formula; symmetry; case; functional; result
KGeH3; R3m; -; PBEsol; "lowest optical phonon at the zone centre (negative if imaginary) 36.63 cm⁻¹; mean electronic relative permittivity 5.163; long-wavelength refractive index (mean over directions) 2.272"
chalcopyrite CdSnAs2; -; -; LDA; lowest optical phonon at the zone centre (negative if imaginary) 43.66 cm⁻¹
TiSnPtS6; P3m1; +3.6% shear strain between [1-100] and [11-20]; PET-MAD-S 1.6+D3(BJ) (machine-learned potential); lowest optical phonon at the zone centre (negative if imaginary) 27.72 cm⁻¹
orthorhombic Ta3W5; Pmm2; -; PBEsol; "lowest optical phonon at the zone centre (negative if imaginary) 104.4 cm⁻¹; electron-phonon coupling constant λ 0.650; electrons' mean free path at 300 K 3.318 nm"
CaPt2GaSi; I4mm; -; HSE06; lowest optical phonon at the zone centre (negative if imaginary) 82.99 cm⁻¹
cubic Li6SbO5I; F-43m; in the unit cell of Li6PO5I; r2SCAN; "lowest optical phonon at the zone centre (negative if imaginary) 89.83 cm⁻¹; mean electronic relative permittivity 3.464; long-wavelength refractive index (mean over directions) 1.861; birefringence (extraordinary less ordinary index) 0.000"
monoclinic InSe; C2/m; -; MACE-MPA-0+D3(BJ) (machine-learned potential); lowest optical phonon at the zone centre (negative if imaginary) 37.23 cm⁻¹
Ca4P2ClI; R-3m; -; r2SCAN; "lowest optical phonon at the zone centre (negative if imaginary) 52.61 cm⁻¹; mean electronic relative permittivity 5.158; long-wavelength refractive index (mean over directions) 2.271; birefringence (extraordinary less ordinary index) -0.145"